DFT results

Within r2SCAN+D3(BJ), trigonal TiPt2Se6 [P-3m1] (at p = 2 GPa) is found to have a lowest optical phonon frequency at Γ (imaginary shown as negative) of 33.06 cm-1.

Within PBEsol, tetragonal TaIr [P4/mmm] is found to have a lowest optical phonon frequency at Γ (imaginary shown as negative) of 126.3 cm-1, a phonon-induced electrical resistivity parallel to the basal plane at 300 K of 14.37 μΩ cm, a phonon-induced electrical resistivity in the c direction at 300 K of 13.47 μΩ cm, an electron-phonon coupling parameter of 0.733 and an electron mean free path λ (300 K) of 6.051 nm.

trigonal In3PSb2 [P3m1] was studied in r2SCAN, where its lowest optical phonon frequency at Γ (imaginary shown as negative) equals 32.11 cm-1.

Within SevenNet-l3i5 (machine-learned potential), monoclinic CaGaH5 [P21] (+2% equibiaxial strain in (001)) is found to have a lowest optical phonon frequency at Γ (imaginary shown as negative) of 59.07 cm-1.

Within r2SCAN, tetragonal Ge13C [I-4m2] (+2% equibiaxial strain in (001)) is found to have a lowest optical phonon frequency at Γ (imaginary shown as negative) of 52.06 cm-1.

Within PBEsol, CrB-type ScSi is found to have a lowest optical phonon frequency at Γ (imaginary shown as negative) of 187.7 cm-1.

Within rVV10, 3R-Lu2CCl2 (at p = 3 GPa) is found to have a lowest optical phonon frequency at Γ (imaginary shown as negative) of 92.59 cm-1.

RaSnF6 [R-3] (at 6 GPa) was studied in PBEsol, where its lowest optical phonon frequency at Γ (imaginary shown as negative) equals 104.2 cm-1, its average ε∞ equals 2.627, its orientationally averaged refractive index in the long-wavelength limit equals 1.621 and its double refraction (ne − no) equals 0.033.

Within PBEsol, tetragonal BeCdO2 [I-42d] (at p = 1.5 GPa) is found to have a lowest optical phonon frequency at Γ (imaginary shown as negative) of 119.1 cm-1, a mean κ_lat (T = 300 K) of 9.046 W/m·K, a phonon thermal conductivity perpendicular to the c-axis at 300 K of 9.366 W/m·K, a κL,c(300 K) of 8.404 W/m·K and an isotropic average of the lattice thermal conductivity tensor at 300 K in the absence of isotopic disorder of 9.272 W/m·K.

Within r2SCAN, cotunnite HfO2 is found to have a lowest optical phonon frequency at Γ (imaginary shown as negative) of 83.10 cm-1, an average ε∞ of 5.317 and an orientationally averaged refractive index in the long-wavelength limit of 2.306. As measured, HfO2 (phase not stated) has an electronic permittivity of 4 (refractive index squared) and a refractive index of 2.122 (at 589 nm).

SiSe2 [I-42d] was studied in r2SCAN, where its lowest optical phonon frequency at Γ (imaginary shown as negative) equals 71.56 cm-1, its mean κ_lat (T = 300 K) equals 6.796 W/m·K, its phonon thermal conductivity perpendicular to the c-axis at 300 K equals 6.307 W/m·K, its κL,c(300 K) equals 7.774 W/m·K and its isotropic average of the lattice thermal conductivity tensor at 300 K in the absence of isotopic disorder equals 7.134 W/m·K.

TaWSe3Te [P3m1] (+3% shear strain between [0001] and [1-100]) was studied in rVV10, where its lowest optical phonon frequency at Γ (imaginary shown as negative) equals 16.48 cm-1.